First-principles data

compound & symmetry & theory & average volume per atom [Å3/atom] \\
\hline
β-silver cadmium iodide & I-42m & r²SCAN+rVV10 & 36.6 \\